{"formula": "MoFeNi₁₄", "sg": "P4/mmm", "xc": "PBEsol", "density of electronic states g(E) within roughly 0.4 eV on either side of the Fermi level [states/eV per atom]": 1.386, "spin polarization near EF [%]": -33.40, "largest single-site spin moment (m_max) [Bohr magnetons]": 2.889}
{"formula": "Ta2NbIr", "sg": "P42/mmc", "case": "Pt substituting for Ir, 1 in 8", "xc": "v2-sregTM", "density of electronic states g(E) within roughly 0.4 eV on either side of the Fermi level [states/eV per atom]": 0.674}
{"formula": "La₂Ir₄InGa₃", "sg": "P4̄m2", "case": "substitutional lead impurity at the indium site, 1-in-4 replacement", "xc": "PBEsol", "density of electronic states g(E) within roughly 0.4 eV on either side of the Fermi level [states/eV per atom]": 0.496}
{"formula": "SrPt5", "sg": "P6/mmm", "xc": "r²SCAN+rVV10", "density of electronic states g(E) within roughly 0.4 eV on either side of the Fermi level [states/eV per atom]": 0.633}
{"formula": "LiBa₂RuO₆", "sg": "Fm3̄m", "xc": "r2SCAN", "density of electronic states g(E) within roughly 0.4 eV on either side of the Fermi level [states/eV per atom]": 0.380, "spin polarization near EF [%]": 73.78, "largest single-site spin moment (m_max) [Bohr magnetons]": 0.607}
{"formula": "ZrTiNi2Ge4", "sg": "P4mm", "case": "As substituting for Ge (site 1 of 3), 1 in 16", "xc": "PBEsol", "density of electronic states g(E) within roughly 0.4 eV on either side of the Fermi level [states/eV per atom]": 0.669}
{"formula": "ScPtNiSn", "sg": "F-43m", "case": "neutral Sn-on-Pt antisite, 32-atom cell", "xc": "BEEF-vdW", "density of electronic states g(E) within roughly 0.4 eV on either side of the Fermi level [states/eV per atom]": 0.514}
{"formula": "BaCuSn", "sg": "P6₃/mmc", "case": "neutral vacancy on the barium sublattice, 24-atom supercell", "xc": "optPBE-vdW", "density of electronic states g(E) within roughly 0.4 eV on either side of the Fermi level [states/eV per atom]": 0.804}
{"formula": "Ge₂SbSe₃", "sg": "P1̄", "xc": "HSE06", "density of electronic states g(E) within roughly 0.4 eV on either side of the Fermi level [states/eV per atom]": 0.185}
{"formula": "HfPtGa₆", "sg": "R3̄m", "case": "substitutional tantalum impurity at the hafnium site, dopant: Ta, 25%", "xc": "r2SCAN", "density of electronic states g(E) within roughly 0.4 eV on either side of the Fermi level [states/eV per atom]": 0.291}
{"formula": "Ba2Pt3CuGe4", "sg": "C222", "case": "Al substituting for Pt (4-fold site), 1 in 9", "xc": "HISS", "density of electronic states g(E) within roughly 0.4 eV on either side of the Fermi level [states/eV per atom]": 0.355}
{"formula": "Mn₂Rh₃Ge", "sg": "P3̄m1", "case": "neutral manganese on the rhodium site (next to 2 Ge and 6 Mn), 36-atom supercell", "xc": "r2SCAN", "density of electronic states g(E) within roughly 0.4 eV on either side of the Fermi level [states/eV per atom]": 0.324, "spin polarization near EF [%]": 35.25, "total magnetization of the cell [Bohr magnetons]": 58.03, "largest single-site spin moment (m_max) [Bohr magnetons]": 3.872}
{"formula": "TiTaAlC", "sg": "P6̄m2", "case": "neutral neon interstitial defect, 32-atom supercell", "xc": "r²SCAN+D3(BJ)+SOC", "density of electronic states g(E) within roughly 0.4 eV on either side of the Fermi level [states/eV per atom]": 0.306}
{"formula": "Ca₃Ag₈Ga", "sg": "Cm", "case": "neutral vacancy on the silver sublattice (site 2 of 4), 36-atom supercell", "xc": "LDA", "density of electronic states g(E) within roughly 0.4 eV on either side of the Fermi level [states/eV per atom]": 0.425}
{"formula": "Ca₂Pd₆Si", "sg": "R3̄m", "xc": "r2SCAN", "density of electronic states g(E) within roughly 0.4 eV on either side of the Fermi level [states/eV per atom]": 0.222}
{"formula": "YScZnIn", "sg": "F4̄3m", "case": "neutral yttrium on the zinc site, 32-atom supercell", "xc": "HSE12", "density of electronic states g(E) within roughly 0.4 eV on either side of the Fermi level [states/eV per atom]": 0.623}